DFT results

| compound | symmetry | system | functional | Q_Bader(Er), q = +1 [e] |
|---|---|---|---|---|
| α-germanium selenide | Pnma | Er substituting for Ge | r2SCAN+rVV10 | 1.85 |